Computed values

Within rev-vdW-DF2, a neutral native Se interstitial (Se_i) in S3Se5Ta2W2 (Pm, monoclinic) (24-atom simulation cell) (remark: doubtful: the cells may differ in a second way, such as a distortion that only some of them made, so their differences needn't come from the stated change) is found to have a D(E) averaged from about 0.4 eV below to about 0.4 eV above EF of 0.327 states/eV per atom.
A neutral In monovacancy (V_In) in Au3In4La (P4/mmm, tetragonal) (32-atom simulation cell) was studied in r2SCAN, where its D(E) averaged from about 0.4 eV below to about 0.4 eV above EF equals 0.442 states/eV per atom.